Q: What does rev-vdW-DF2 give for ScCu₂GaO₄ (space group P3̄m1) (remark: doubtful)?
A: The harmonic mean of the directional hole effective masses is 1.106 m₀.

Task: estimate the r2SCAN+D3(BJ) result for Sb₄Se₄BrCl₃ (space group Cm).
Answer: harmonic mean of the directional hole effective masses 0.937 m₀, highest Γ-point phonon frequency of the simulation cell 235.9 cm^-1 and formation energy referenced to the P63mc phases of SbSeCl and SbSeBr 0.809 meV per atom

Task: estimate the LAK result for MgCd₂HgSSe₃ (space group Pm).
Answer: harmonic mean of the directional hole effective masses 0.331 m₀ and formation energy referenced to the Amm2 phases of Cd₃HgSSe₃ and Mg₃HgSSe₃ 2.833 meV per atom

Task: estimate the PBEsol result for gallium niobate (GaNbO₄) (space group P2₁2₁2).
Answer: harmonic mean of the directional hole effective masses 1.777 m₀, Hill shear modulus 49.93 GPa, Hill-averaged Young's modulus 137.1 GPa, ν_VRH 0.373 and polycrystalline longitudinal elastic wave velocity vl 6.492 km s⁻¹

Q: What does PBEsol give for Ba₂HgO₃ (space group R3̄m)?
A: The harmonic mean of the directional hole effective masses is 1.517 m₀, the Hill shear modulus is 12.86 GPa, the Hill-averaged Young's modulus is 36.09 GPa, the stiffness matrix element C11 is 79.07 GPa and the stiffness matrix element C12 is 43.69 GPa.

Q: What does r2SCAN give for LiNaNb2S6 (space group Pmm2) (remark: doubtful)?
A: The harmonic mean of the directional hole effective masses is 1.773 m₀.

Task: estimate the r2SCAN result for CaZrCl₆ (space group Fm3̄m) (remark: doubtful).
Answer: harmonic mean of the directional hole effective masses 1.940 m₀

Q: What does SCAN+rVV10 give for MgTiO3 (space group C2/m)?
A: The harmonic mean of the directional hole effective masses is 2.489 m₀.